An In atom (bonded to 6 O; 3.11 Å from the defect) at interstitial H (charge -1; as a hydroxyl; nearest metals In at 2.5 Å, Zn at 2.7 Å, In at 2.7 Å, In at 2.8 Å and Zn at 3.1 Å) in amorphous multicomponent oxide with In, Ga and Zn cations in a mole ratio of 3:1:1 was studied in r2SCAN (remark: not checked against measurements; a learned potential made the glass; it may ionize in a larger cell; metals trap two of the electrons, and in HSE06 such forms are almost never as stable as charge +1; without the cell's charged background, about 0.2 eV higher per unit of positive charge; with the core hole its sign may differ), where its initial-state ΔBE(In 1s) vs. the In mean in the defect-free film equals -0.21 eV and its ΔEB(In 1s, initial state) with respect to the same site in the defect-free cell equals -0.20 eV.
Within r²SCAN+rVV10//rev-vdW-DF2, the reaction cyclo[CCCCHCH]* → CCHCHCC* on Al/Ir-terminated IrAl(110) (remark: the same calculation in rev-vdW-DF2 missed its lab check) is found to have a forward barrier Ea,fwd, referenced to the adsorbed reactant of 0.84 eV.
Within transition-state theory on optB88-vdW//r²SCAN+rVV10, the reaction Ta(NMe2)5 → Ta(NMe2)4* + NMe2* (Ta(NMe2)5 = pentakis(dimethylamido)tantalum) at a full inhibitor layer of acetic acid (bound by AcOH → C2H3O2* + ½ H2; 7.6 per nm²), less one molecule per cell, on bare Ru(0001) (1.57 nm² cell, gas at 10 Pa) (remark: not checked against measurements; a surface atom is drawn up, over an unknown barrier; from a constrained structure, not a true saddle; with estimated vibrations) is found to have a log10(k/s⁻¹) from the adsorbed state at 250 °C of -54.9.
Interstitial Na (Na_i) in α-quartz SiO2 in P3_221 (total magnetization (μB): 1 for q = 0, 0 for q = -1, metastable minimum for q = 0) was studied in HISS (remark: one charge is never the lowest (negative U); from an extrapolated curve; such barriers missed their lab check, and real ones can be far lower), where its hole capture barrier Eb (classical, CCD, initial charge state q = -1) equals 2.15 eV.
Within r²SCAN on r²SCAN+rVV10 geometries, an unsupported (112) nanosheet comprising 3 cationic layers of t-HfO2 (P42/nmc) (indices in the a, b, c = 3.6, 3.6, 5.2 Å setting, adsorbate-free, no symmetry breaking allowed) (remark: not checked against measurements; keeps its phase only while its symmetry is held) is found to have a surface energy (mean of both faces) of 1.98 J/m2, an energy difference E − Em (m: bulk monoclinic P21/c phase) of 1644.6 meV per cation and an abs. face-to-face vacuum-level offset of 0.00 eV.
Within harmonic transition-state theory on r²SCAN+rVV10//rev-vdW-DF2, dissociation of adsorbed CH3O into CH3* and O* on Al-terminated Al3Ta(110) (remark: the same calculation in rev-vdW-DF2 missed its lab check on barriers; a structure isn't fully relaxed) is found to have a log10(kf/s⁻¹) at 200 °C of -1.2, a log10(kf/s⁻¹) at 300 °C of 1.5, a log10(kf/s⁻¹) at 400 °C of 3.4 and a log10 of the reverse rate coefficient in s⁻¹ per surface site at 300 °C, for unit coverages of the reacting species of -6.6.
Within r2SCAN, an O atom (bonded to 1 Ga and 2 Zn; to 1 In, 1 Ga and 1 Zn without the defect; 3.16 Å from the defect) at an O vacancy holding one H (charge -1; as H on metal; the missing O was bonded to 2 In and 1 Ga; nearest metals Ga at 1.9 Å, In at 2.0 Å, In at 3.1 Å, Zn at 3.1 Å and In at 3.8 Å) in low-density amorphous InGaZnO4 (4.75 g/cm³) (remark: not checked against measurements; a learned potential made the glass; it may ionize in a larger cell; metals trap two of the electrons, and in HSE06 such forms are almost never as stable as charge +1; without the cell's charged background, about 0.2 eV higher per unit of positive charge; with the core hole its sign may differ) is found to have an initial-state ΔBE(O 1s) vs. the O mean in the defect-free film of -0.52 eV and a ΔEB(O 1s, initial state) with respect to the same site in the defect-free cell of 0.10 eV.
HF* → F* + H* on Ir(211) was studied in rev-vdW-DF2, where its fluorine-hydrogen distance in the activated complex (bond being broken) equals 1.25 Å, its modulus of the imaginary harmonic frequency of the transition structure on a rigid slab equals 1001 1/cm, its net charge on the adsorbate at the saddle point (Bader partitioning) equals -0.26 e and its zero-point energy correction to the forward activation energy equals -0.14 eV.
wz-ZnO:Li,In with 4.17% Li and 4.17% In as percentages of all cation sites (cell relaxed to zero stress, single Zn44Li2In2O48 SQS, lowest-energy polarization inversion path found with no imposed uniformity, 48 f.u.) was studied in r²SCAN+rVV10, where its volume per cation site at the transition state equals 24.06 Å3, its c/a at the transition state equals 1.601 and its calculated energy gap (at the transition state) equals 1.10 eV.
The reaction H(surface) + HF(g) → F(surface) + H2(g) on H-passivated Si(110) (one H per top Si atom) in which 9.6 H/nm² have been swapped for F (1.25 nm² supercell) was studied in r²SCAN+rVV10 (remark: this method missed its lab check on metals), where its average reaction energy from zero to this coverage equals -0.96 eV and its mean energy of reaction for raising the coverage from 7.2 per nm² to this value equals -0.89 eV.
Within LDA on r²SCAN+rVV10 geometries, a wurtzite Al0.67Sc0.33N (0001) film sandwiched between short-circuited SrO-terminated SrNbO3(001) electrodes (8 cation planes thick, ordered alloy with zigzag chains of the rarer cation, cubic perovskite SrNbO3 strained to fit the film, abrupt single-domain model) (remark: the same calculation in HSE06 missed its lab check; an electrode reconstructed; carriers spilled into the film in r2SCAN+rVV10, so barriers and fields reflect a pinned band edge, not the interface) is found to have an electron Schottky barrier height with polarization pointing away from the interface of 1.13 eV, an electron barrier height for polarization directed toward the interface of -0.96 eV, a hole injection barrier at the electrode from which the polarization points away of 0.75 eV and a p-type Schottky barrier with polarisation pointing towards the interface of 2.84 eV.
Within transition-state theory on optB88-vdW//r²SCAN+rVV10, Mo(CO)6 adsorbed on a full inhibitor layer of butylphosphonic acid (bound by BuPO3H2 → PC4H10O3* + ½ H2; 5.9 per nm²), less one molecule per cell, on bare (110) face of molybdenum (1.54 nm² supercell, gas pressure 10 Pa) (remark: not checked against measurements; the reference layer relaxed to a lower form; with estimated vibrations) is found to have a base-10 logarithm of the equilibrium fractional coverage of the intact adsorbate at 250 °C, without reactions of -7.7.
the gas-phase silylation SiH(N(CH3)2)3 + SiH4 → CH3N(CH3)SiH(SiH3)N(CH3)CH3 + HN(CH3)2 was studied in transition-state theory with Eckart tunneling on PBE0-D3(BJ)//ωB97X-D3(BJ) (remark: not checked against measurements), where its log10 k at 100 °C (high-pressure limit, k in cm³ molecule⁻¹ s⁻¹) equals -37.2, its log10 k at 200 °C (high-pressure limit, k in cm³ molecule⁻¹ s⁻¹) equals -32.1, its log10 k at 300 °C (high-pressure limit, k in cm³ molecule⁻¹ s⁻¹) equals -28.8 and its log10 k at 400 °C (high-pressure limit, k in cm³ molecule⁻¹ s⁻¹) equals -26.4.
Within r2SCAN, an O atom (bonded to 2 Ga and 1 Zn; 2.46 Å from the defect) at an O vacancy holding one H (charge -1; as H on metal; the missing O was bonded to 1 Ga and 3 Zn; nearest metals Zn at 1.5 Å, Zn at 1.6 Å, Zn at 1.8 Å, Zn at 2.0 Å and Zn at 3.3 Å) in amorphous Ga-Zn oxide (Ga:Zn = 1:2) (remark: such values missed their lab check; a learned potential made the glass; metals trap two of the electrons, and in HSE06 such forms are almost never as stable as charge +1) is found to have a C_Q (e²qQ/h) of ¹⁷O of -4.56 MHz and an electric-field-gradient (EFG) asymmetry η of 0.84.
the gas-phase dissociative electron attachment e⁻ + ZnMe(nPr) → Zn(nPr)⁻ + CH3 was studied in B2GP-PLYP-D3(BJ)//ωB97X-D3(BJ) (remark: not checked against measurements), where its thermochemical threshold at 0 K equals 2.22 eV.
gaseous Hf(NH2)(NMe2) (name: amido(dimethylamido)hafnium) was studied in binary-encounter-Bethe (BEB) theory on Hartree-Fock orbitals with an ωB97M-V threshold (remark: not checked against measurements; Hartree-Fock's electronic state may differ from DFT's), where its 8 eV total electron ionisation (EI) cross-section equals 1.02 Å², its 10 eV total electron ionisation (EI) cross-section equals 2.15 Å², its 12 eV total electron ionisation (EI) cross-section equals 3.34 Å², its 15 eV total electron ionisation (EI) cross-section equals 5.08 Å², its 20 eV total electron ionisation (EI) cross-section equals 8.21 Å² and its 30 eV total electron ionisation (EI) cross-section equals 12.4 Å².
The reaction N-[C2H6ClSi]* + HfCl4 → N-HfCl3* + [C2H6ClSi]Cl at a full inhibitor layer of dichlorodimethylsilane (bound by SiMe2Cl2 + H* → SiC2H6Cl* + HCl; 2.6 per nm²) on amorphous Si3N4 film surface with NH2 and NH site densities of 4.3 and 4.3 nm⁻², respectively (surface cell area 1.16 nm²) was studied in r²SCAN+rVV10 (remark: not checked against measurements; its edge-sharing tetrahedra may be unusually reactive; one patch of a glass that a learned potential made; the slab has a lower form), where its reaction energy with the products still adsorbed, referenced to the separated reactants equals 0.43 eV and its overall reaction energy, separated reactants to separated products equals 0.68 eV.
Within HSE06, Ga on Zn's site in zinc-blende ZnSe in F-43m (with the pure elements as reservoirs) (remark: not checked against measurements) is found to have an energy of defect formation with the Fermi level at the gap centre of 0.36 eV, an energetically most favorable charge state, Fermi level halfway between VBM and CBM of 1 e and an energy of formation for net charge +1 with the electron chemical potential at the VBM of -0.85 eV.
HfBr4 on clean α-MoO3(010) (molecular adsorption, coverage 0.77 nm⁻²) was studied in r²SCAN+rVV10, where its total Bader charge summed over the adsorbate atoms, net of nuclear charge equals 0.12 e and its ΔE_vac on adsorption equals 0.45 eV.
Within HSE06 on r²SCAN+rVV10 geometries, layer-ordered wurtzite AlN with Sc on 41.7% of cation sites, filling one basal plane after the next adjacent one (zero stress, Al28Sc20N48 supercell, lowest-energy unconstrained polarization switching path found for 48 formula units) (remark: not checked against measurements; its saddle is one of uniform reversal) is found to have an energy barrier for polarization reversal of 47.9 meV per formula unit.
Dicarbonyl(cyclopentadienyl)cobalt adsorbed on Cu2O(100) with 5.6 bridging OH per nm² (a model of copper's native oxide) (1.43 nm² cell) was studied in r²SCAN+rVV10 (remark: not checked against measurements), where its molecular adsorption energy, E(surface + molecule) − E(surface) − E(molecule) equals -0.80 eV.
The reaction [C4H9S]* + SiH3(NiPr2) → NiPr2* + [C4H9S]SiH3 (SiH3(NiPr2) = (diisopropylamino)silane) at a full inhibitor layer of butanethiol (bound by BuSH → C4H9S* + ½ H2; 6.1 per nm²) on bare Cu(111) (1.48 nm² cell) was studied in r²SCAN+rVV10 (remark: not checked against measurements; a surface atom is drawn up, over an unknown barrier; an inhibitor lifts off the surface, over an unknown barrier; from a constrained structure, not a true saddle), where its transition-state energy relative to the separated reactants equals 3.52 eV and its activation barrier from the adsorbed state equals 3.88 eV.
Si-H bond breaking in SiH3-H (etch species: OH⁻, solvent: water) (associative attack at 1 molar etchant, with 3 more water molecules included explicitly) was studied in LC-ωPBE-D3(BJ)/SMD//B3LYP-D4 (remark: this method missed its lab check), where its overall free-energy barrier ΔG‡ (25 °C, largest climb from the reactants or any earlier minimum) equals 72.5 kJ mol⁻¹ and its decadic logarithm of the Eyring–Polanyi rate per bond in s⁻¹ at 25 °C with etchant at 1 mol dm⁻³ equals 0.1.
bare Pt(111) following iodine adsorption, 3.7 × 10¹⁴ cm⁻² I added (0.80 nm² supercell) was studied in rev-vdW-DF2//r²SCAN+rVV10 (remark: r2SCAN+rVV10 missed its lab check on level shifts; r2SCAN+rVV10's magnetism here may be an artefact), where its vacuum level relative to the Fermi level equals 4.53 eV and its work function change relative to the unmodified surface equals -1.40 eV.